DFT results

1. hexagonal Ca2BeSiF2 in P6_3/mmc, hexagonal: DFT-r2SCAN static dielectric constant 12.4
2. trigonal Ac2O3 in P-3m1, trigonal: DFT-r2SCAN static dielectric constant 24.1
3. monoclinic LiCaCuSiS4 in Pc, monoclinic: DFT-r2SCAN static dielectric constant 9.2
4. monoclinic Ac2Zr2TaNbO12 in P2, monoclinic: PBE0 static dielectric constant 21.8
5. Al5O3(PO4)3 in C2: DFT-r2SCAN static dielectric constant 4.8
6. tetragonal V7SbO20 in P4/n, tetragonal: r²SCAN+rVV10 static dielectric constant 51.4
7. monoclinic LiSc(OCN)2(OH)2 in Cm, monoclinic: DFT-HSE06 static dielectric constant 7.9
8. rhombohedral Ba4HfTi3O12 in R3m, rhombohedral: DFT-r2SCAN static dielectric constant 35.2
9. behierite (TaBO4): r²SCANh static dielectric constant 13.8
10. cubic Mg3Al2Si3O12 in Ia-3d, cubic: DFT-r2SCAN static dielectric constant 13.1
11. Pb4Zr3TiO12 in Cm: DFT-HSE06 static dielectric constant 48.3 [measured: PbZr0.75Ti0.25O3 (alloy): static permittivity 380 (ceramic, doped with 1 mol% Nb2O5)]
12. monoclinic GeSi2O6 in C2, monoclinic: DFT-r2SCAN static dielectric constant 4.9
13. orthorhombic TiSn7O16 in Immm, orthorhombic: r²SCANh static dielectric constant 15.1
14. orthorhombic Cu2B2Se3S in Pmn2_1, orthorhombic: HSEsol static dielectric constant 8.4
15. Al2TiO5 in C2/c: DFT-r2SCAN static dielectric constant 40.9
16. CaMg3O4 in Pm-3m: DFT-r2SCAN static dielectric constant 17.2
17. BaSb2F12 in P-1: r²SCAN+rVV10 static dielectric constant 5.8
18. orthorhombic Sc2S3 in Cmc2_1, orthorhombic: HSEsol static dielectric constant 17.1
19. orthorhombic TiGe2O6 in Pnnm, orthorhombic: DFT-r2SCAN static dielectric constant 39.8
20. orthorhombic Sc3O4F in Cmcm, orthorhombic: DFT-r2SCAN static dielectric constant 11.6
21. tetragonal AgBS2 in I-42d, tetragonal: DFT-r2SCAN static dielectric constant 9.4
22. monoclinic CsAgZnTiS4 in P2, monoclinic: HSEsol static dielectric constant 6.2
23. orthorhombic K2HfO3 in Pmc2_1, orthorhombic: r²SCAN0 static dielectric constant 6.9
24. trigonal Ra2LuTaO6 in P-3m1, trigonal: PBE0 static dielectric constant 32.1
25. LiCuGe2Te3 in Cm: DFT-HSE06 static dielectric constant 72.1
26. trigonal Mg2ZnP2 in P3m1, trigonal: DFT-r2SCAN static dielectric constant 23.3
27. monoclinic SnSbSeSF in C2/m, monoclinic: HSE06+D3 static dielectric constant 98.4
28. Hf3O3N2 in Cmcm: r²SCANh static dielectric constant 16.0
29. orthorhombic Zn3ZrTi2N6 in Pna2_1, orthorhombic: r²SCANh static dielectric constant 14.0
30. triclinic TlBaLaSi3O9 in P-1, triclinic: DFT-r2SCAN static dielectric constant 12.5
31. V2Mo2O11 in P1: r²SCANh static dielectric constant 32.6
32. monoclinic CdInGaGeN4 in Pc, monoclinic: r²SCANh static dielectric constant 10.8